Computed values

| formula | symmetry | case | method | remark | result |
|---|---|---|---|---|---|
| Pr5Ge3O13 | P63/m | - | HSE06 | 4f moments left out | net magnetization 0.00 μ_B/atom |
| V3Co | Pm-3n | (321) surface plane, spin-restricted | r2SCAN | - | surface energy σ 3.28 J m-2 |
| Cu(NH3)2(C2N3)2 | P2_1/c | - | rev-vdW-DF2 | - | formation enthalpy 0.07 eV per atom |
| thorium nitride fluoride | R-3m | - | r2SCAN+rVV10 | - | V/N 15.6 Å^3/atom |
| Ru5Si3 | Pbam | Cu at infinite dilution | r2SCAN | - | copper heat of solution 0.21 eV; Cu dissolution enthalpy under solute-saturated conditions 0.21 eV; lattice volume change per dissolved copper atom -1.5 Å3; ΔH_sol(saturation) − ΔH_sol(elemental reference) 0.00 eV |
| FeCoB | Fmmm | (111) surface plane | r2SCAN | - | work function φ 4.38 eV |
| Y3ThSb4 | Cmmm | (201) surface | r2SCAN+rVV10 | - | surface energy σ 0.75 J m-2 |
| BiSc3Te2 | Cmcm | - | PBEsol | - | rigidity modulus 38 GPa; Young's modulus 96 GPa |